{"compound": "a-SiO2 with an OH site density of 4.1 sites/nm²", "system": "reaction O-H* + Hf(OtBu)4 → O-Hf(OtBu)3* + tBuOH (Hf(OtBu)4 = tetrakis(tert-butoxo)hafnium) at a full inhibitor layer of trimethoxy(propyl)silane (bound by Si(nPr)(OMe)3 + H* → SiC5H13O2* + CH4O; 2.8 per nm²), less one molecule per cell,, 1.45 nm² supercell", "method": "r²SCAN+rVV10", "remark": "not checked against measurements; one patch of a glass that a learned potential made; the slab has a lower form", "transition-state energy (relative to the separated reactants) [eV]": 0.52, "reaction energy (from the separated reactants to the adsorbed products) [eV]": 0.23, "reaction energy (from the separated reactants to the separated products) [eV]": 0.39}